Calculated properties

tetragonal RaLaFe2O5 (#123) by hybrid DFT (HSE06) → calculated band gap 1.40 eV
LaPtAlO (P4/nmm) by DFT (PBEsol) → calculated band gap 0.00 eV